{"formula": "TlYbF3", "sg": "Pm-3m", "xc": "MS1", "atomic volume [Å³/atom]": 17}
{"formula": "HfSHCl", "sg": "No. 160", "xc": "r2SCAN+D3(BJ)", "harmonic average of the effective mass of holes over crystal directions [m0]": 0.856}
{"formula": "In2Al3As4Sb", "sg": "No. 44", "xc": "DFT (r2SCAN)", "a [angstrom]": 4.203, "cell length b [angstrom]": 21.01, "c-axis lattice parameter [angstrom]": 5.952, "ρ [g/cm3]": 4.626, "⟨dNN⟩ [angstrom]": 2.507}
{"formula": "NiPd2Fe", "sg": "P4/mmm", "xc": "DFT (PBEsol)", "remark": "doubtful", "average Fermi velocity [10⁵ m/s]": 2.812}
{"formula": "KTmS2", "sg": "R-3m", "xc": "LDA (VWN)", "density of electronic states g(E) within roughly 0.2 eV on either side of the Fermi level [states/eV per atom]": 3.384, "average Fermi velocity [10⁵ m/s]": 0.401, "spin polarization near EF [%]": -94.69, "largest on-site spin moment [μB]": 1.636}
{"formula": "RhCo3Ni2Ga6", "sg": "I4/mmm", "case": "-3% biaxial strain in the (110) plane", "xc": "PBEsol+DMFT", "maximum long-time d-shell magnetic moment in the paramagnetic phase [μB]": 0.301, "maximum equal-time d-shell moment [μB]": 1.405, "quasiparticle mass enhancement 1/Z": 1.454}
{"formula": "C6F4S4", "sg": "P21/c", "xc": "PET-MAD-S 1.6+D3(BJ) (machine-learned potential)", "G_VRH [GPa]": 6.44, "polycrystalline Young's modulus (Hill) [GPa]": 16.01, "VRH Poisson's ratio": 0.244}
{"formula": "Ba2OsBiO6", "sg": "No. 148", "xc": "LAK", "remark": "doubtful: the run may have ended in a false, metastable or unconverged electronic or spin state", "largest on-site spin moment [μB]": 0.000}